| formula | symmetry | method | cell volume per atom [Å^3/atom] |
|---|---|---|---|
| monoclinic NaRuO₃ | No. 14 | DFT (PBEsol) | 17.5 |